Simulation summary

DFT (r2SCAN) run on amorphous InGaZnO4 (cooled at 3 K/ps), O atom (bonded to 1 In, 1 Ga and 1 Zn; 2.91 Å from the defect) at interstitial H (charge -1; as H on metal; nearest metals Zn at 1.7 Å, In at 2.0 Å, Ga at 2.4 Å, Zn at 3.0 Å and Ga at 3.1 Å) (remark: not checked against measurements; a learned potential made the glass; usually not the lowest form at this charge; without the cell's charged background, about 0.2 eV higher per unit of positive charge; with the core hole its sign may differ) finished: initial-state contribution to the O 1s binding energy shift from the average over O atoms in the defect-free film = -0.37 eV, initial-state chemical shift of the O 1s XPS binding energy from the same atom's defect-free value = -0.12 eV